We ran DFT (r2SCAN) on CoNiPt₂ in P4/mmm, tetragonal and found that its saturation magnetization is 0.83 T and its Fermi-level spin polarization is -59 %.
We ran r²SCAN + spin-orbit coupling on Ta₃Fe₈Pt in R3m, rhombohedral and found that its mL(Pt) with spins along the c direction is 0.084 Bohr magnetons and its platinum orbital moment m_orb for S ∥ a is 0.095 Bohr magnetons.
We ran DFT (r2SCAN) on Zr₆P₂O in C2/m, monoclinic and found that its stiffness matrix element C11 is 195 GPa, its stiffness matrix element C12 is 117 GPa, its stiffness matrix element C13 is 97.4 GPa, its stiffness matrix element C22 is 228 GPa, its stiffness matrix element C23 is 120 GPa and its stiffness matrix element C33 is 240 GPa.
When anhydrite (CaSO₄) is calculated with hybrid DFT (HSE06), the computed minimum direct energy gap is 8.60 eV and the computed Eg^SOC is 8.09 eV.
We ran DFT (r2SCAN) on Pd₂Au₆Bi in C2/m, monoclinic and found that its unscreened free-carrier plasma energy ħω_p is 5.08 eV, its lowest of the three principal unscreened plasma energies is 4.34 eV, its −ε1/ε2 at 633 nm is 0.56, its total solar absorptance of an opaque surface is 32 %, its visible light transmittance of a 10 nm film is 28 % and its spectral width of the hyperbolic regime is 0.00 eV.
We ran r²SCAN+U on RbMnCmWO₆ in P2₁, monoclinic and found that its modulus of the manganese nuclear quadrupole coupling e²Qq/h is 46.1 MHz, its position of the highest-frequency peak in the manganese NQR spectrum is 13.7 MHz, its EFG tensor eigenvalue Vzz for W is 5.85 ×10²¹ V/m² and its asymmetry parameter of the electric field gradient at W is 0.99.
We ran r²SCAN+rVV10 on (C₄H₁₀O₂N)Cl·H₂O in P1, triclinic and found that its conduction-band density-of-states effective mass is 12 mₑ, its effective density of states at the conduction band edge at 300 K is 1e+21 per cm³, its energy distance from the lowest conduction band to the next is 0.74 eV, its effective hole mass is 18 mₑ, its density-of-states mass md* for holes is 22 mₑ and its effective density of states in the valence band at 300 K is 2.5e+21 per cm³.
When MnPd2Te2 in Ibam is calculated with DFT (r2SCAN), the average volume per atom is 21 Å³/atom.
When GaH₂(BH₄) in C2/c, monoclinic is calculated with r²SCAN+rVV10, the electron effective mass at 9° from [101̄] is 0.57 mₑ, the electron effective mass at 13° from [101] is 0.73 mₑ and the electron effective mass along b is 1.6 mₑ.
When Hf₂PtP₂ in P6₃/mmc, hexagonal is calculated with DFT (r2SCAN), the first-neighbor distance r(Pt–P) is 2.25 angstrom and the first-neighbor distance r(Hf–P) is 2.62 angstrom.
When InIrSe₃ in R3̄, rhombohedral is calculated with r²SCAN+rVV10 shifted to the HSE06 gap, the computed energy difference ΔE (absorption onset minus band gap) is 0.37 eV, the direct optical absorption onset E_onset at 10 μm⁻¹ is 1.28 eV, the direct-transition absorption coefficient α(589 nm) is 27 per μm and the limiting efficiency of a 0.5-micrometre-thick solar cell based on the direct absorption spectrum is 19.1 %.
We ran hybrid DFT (HSE06) on RbAm(NH2)3 in C2/c and found that its computed band gap is 0.0 eV.